First-principles data

r²SCAN+rVV10 predicts that the (011̄1) surface plane of Zn₅Te₄Se [P3m1] (remark: perhaps lowered by a distortion) has a surface energy of 0.47 J/m².
r²SCAN, for the best-conducting or the mean polarisation predicts that Ca₄HoAl₁₅ [R3̄m] (remark: above a zero of ε1 at 1.08 eV that is too damped to count) has an energy of the lowest plasmon for the best-conducting or the mean polarisation of 14.37 eV.
Boltzmann equation in r²SCAN predicts that MgAl₂SiO₆ [R3] (temperature: 300, grain: 20) has a mean lattice thermal conductivity at 300 K by the Boltzmann equation in r2SCAN of 24.20 W/(m K), a lattice thermal conductivity in its worst direction at 300 K by the Boltzmann equation in r2SCAN of 22.94 W/(m K), a ratio of the best direction's lattice thermal conductivity to the worst's at 300 K by the Boltzmann equation in r2SCAN of 1.08, a mean width of the phonons, as a share of their frequency, at 300 K by the Boltzmann equation in r2SCAN of 0.87 %, a share of the lattice thermal conductivity that is tunnelling between modes at 300 K by the Boltzmann equation in r2SCAN of 1.94 % and a mean lattice thermal conductivity in r2SCAN at 300 K in grains of 20 nm of 8.5 W/(m K).
r²SCAN+rVV10 predicts that NaInTe₂ [I4/mcm] (remark: without LO-TO splitting) has a top optical phonon of 194 cm⁻¹.
r²SCAN+rVV10 gives HfSn₂Se₄ [Pbam] a density of 6.11 g/cm³, an energy above competing phases of 41 meV/atom and a cohesive energy of 4.38 eV/atom.
r²SCAN+U gives the (001) surface plane of MnRh₂O₄ [Pnma] an ionization potential of 5.05 eV.
DFT (r2SCAN) gives Mg₂HfB₆ [P6/mmm] a phonon-limited resistivity at 300 K along the best direction in r2SCAN of 9.10 μΩ cm, a ratio of the highest to the lowest resistivity by direction in r2SCAN of 1.73, a phonon-limited resistivity at 77 K by Ziman's formula in r2SCAN of 0.42 μΩ cm, a rise of the phonon-limited resistivity with temperature at 300 K of 0.579 % per K, a Drude lifetime of the electrons at 300 K in r2SCAN of 17.4 fs and a plasma energy in r2SCAN of 5.16 eV.
r²SCAN+D4 gives Hf₄C₃Cl₂ [P3̄m1] a net moment of 0.00 μB per atom.